{"formula": "Co6BPb2", "sg": "P-62m", "xc": "PET-OMat-S (machine-learned potential)", "mean atomic volume [Å3/atom]": 13.6}
{"formula": "GaInAg2Pt4", "sg": "#123", "case": "+1% (001) biaxial strain", "xc": "DFT (r2SCAN)", "mean atomic volume [Å3/atom]": 16.2}
{"formula": "SnZnSSe", "sg": "P3m1", "xc": "rev-vdW-DF2", "mean atomic volume [Å3/atom]": 26.0}
{"formula": "Ga2CuPS2", "sg": "#119", "case": "+4.5% uniaxial strain parallel to [001]", "xc": "DFT (r2SCAN)", "mean atomic volume [Å3/atom]": 19.5}